Computed values

Crystal	Case	Theory	Remark	Result
Gd,Ce-codoped m-Hf0.5Zr0.5O2 (P21/c), 6.25% Gd and 3.12% Ce per cation site, compensating V_O on 1.56% of O sites	0 GPa, Zr15Hf14Gd2CeO63 quasirandom supercell, single configuration	HSE	-	mean static permittivity (at fixed strain) 18.5; lowest principal static permittivity (at fixed strain) 16.1; middle principal static permittivity (at fixed strain) 18.8; highest principal static permittivity (at fixed strain) 20.6
Hf-substituted perovskite SrTiO3 (1 Hf on Ti sites per 4 formula units)	(001)-oriented film under 0% epitaxial strain, P1 symmetry, pseudocubic axes a ≤ b, monodomain at 0 K and fixed strain	LDA	the same calculation in r2SCAN+rVV10 missed its lab check; for one orientation of the dopants; the cell is polar, so this may be a frozen ferroelectric's response; its symmetry isn't settled; omits the quantum motion that keeps real SrTiO3 non-polar	mean static permittivity 115; static permittivity normal to the film 63.4; static permittivity along a 119; static permittivity along b 164; static permittivity along c 63.4
perovskite SrTiO3 with 1 Sc for Ti and 1 F for O in 4 formula units	lowest arrangement found, stress-free, space group Pm, pseudocubic axes a ≤ b ≤ c, single domain at 0 K and fixed strain	LDA	the same calculation in r2SCAN+rVV10 missed its lab check; functionals disagree on how polar it is; the cell is polar, so this may be a frozen ferroelectric's response; omits the quantum motion that keeps real SrTiO3 non-polar	mean static permittivity 339; static permittivity along a 106; static permittivity along b 124; static permittivity along c 790
monoclinic HfO2 (P21/c) alloyed with Ba and Mo at 6.25% and 6.25% of the metal sites, respectively	0 GPa, Hf28Ba2Mo2O64 quasirandom supercell, single configuration	r2SCAN+rVV10	-	mean static permittivity (at fixed strain) 22.7; lowest principal static permittivity (at fixed strain) 18.1; middle principal static permittivity (at fixed strain) 23.7; highest principal static permittivity (at fixed strain) 26.3